Calculated properties

| Formula | Symmetry | System | Theory | Formation energy from the elements [eV atom⁻¹] | measured |
|---|---|---|---|---|---|
| LiV2O5 | Pmn2_1 | - | r2SCAN+U | -2.41 | - |
| NdGa | Cmcm | no spin | DFT (r2SCAN) | -0.70 | - |
| UO2 | Fm-3m | - | DFT (r2SCAN) | -3.67 | formation enthalpy -1084 kJ/mol (CaF2 type, 298 K) |
| Ca2Hf3O8 | C2/m | - | DFT (r2SCAN) | -3.63 | - |